Simulation summary

Compound & Space group & Method & Square of the largest thickness-shear coupling factor k [%] & Largest effective e$_{31}$ of a substrate-clamped film [C/m²] & max. energy harvesting FoM [GPa] \\
\hline
Li$_{3}$VO$_{4}$·6H$_{2}$O & No. 146 & r2SCAN & 0.4 & 0.10 & 0.21 \\
BaTaVO$_{6}$ & No. 143 & r2SCAN & 2.8 & 0.73 & 2.5 \\
Gd$_{4}$Al$_{4}$O$_{11}$ & No. 6 & r2SCAN and PBEsol & 0.6 & 0.56 & 1.4 \\
Ba$_{2}$BiInSe$_{5}$ & No. 36 & r2SCAN+rVV10 and r2SCAN & 1.7 & 0.39 & 1.1 \\
CoMn2SiO4 & Cm & r2SCAN+U and HSE06 & 3.8 & 0.73 & 5.5 \\
Sr$_{6}$Sc$_{2}$Al$_{4}$O$_{15}$ & No. 5 & r2SCAN & 1.5 & 0.30 & 0.57 \\
SrGeN$_{2}$ & No. 122 & r2SCAN & 17.3 & 2.20 & 32.0 \\
AgAlSeS & No. 9 & r2SCAN & 5.3 & 0.36 & 1.8 \\